r²SCAN predicts that a neutral Te vacancy (next to 3 Mo) in WMo3S2Te6 (Imm2) (24-atom cell) (remark: doubtful: the moment doesn't fit the electron count, so bands are partly filled on this k-mesh) has a M_tot per cell of 2.125 μ_B and a maximum atom-resolved spin moment of 0.675 μ_B. PBEsol+U predicts that substitutional Fe on the Cu site in triclinic CuWO4 (P-1) (1 in every 4 substituted) (remark: not the ground state) has a M_tot per cell of 7 μ_B and a maximum atom-resolved spin moment of 4.111 μ_B. r2SCAN+D3(BJ) gives a neutral Mo monovacancy (next to 2 S, 2 Se and 2 Te) in Mo3 S3 Se2 Te1 (P1) (calculated in a cell of 36 atoms) a M_tot per cell of 1.999 μ_B and a maximum atom-resolved spin moment of 0.313 μ_B. TM gives a neutral At-on-Zn antisite defect in At2 Zn1 (I-42d) (calculated in a cell of 30 atoms) a M_tot per cell of 3 μ_B and a maximum atom-resolved spin moment of 0.963 μ_B. rVV10 predicts that a neutral Br monovacancy in ordered GaTeBr0.5I0.5 (Cm) (calculated in a cell of 36 atoms) has a M_tot per cell of 1 μ_B and a maximum atom-resolved spin moment of 0.216 μ_B. BLYP+U+SOC predicts that substitutional Gd on the W site in Ni1 O4 W1 (P2/c) (1 in every 4 substituted) (remark: not the ground state; doubtful) has a M_tot per cell of 11.94 μ_B. SOGGA predicts that a neutral Sr vacancy in SrAl2S4 (Cccm) (28-atom cell) has a M_tot per cell of 1.991 μ_B and a maximum atom-resolved spin moment of 0.351 μ_B. r²SCAN predicts that a neutral Ag interstitial in Ag1 F6 Fr1 Ge1 (P312) (calculated in a cell of 27 atoms) has a M_tot per cell of 1 μ_B and a maximum atom-resolved spin moment of 0.295 μ_B.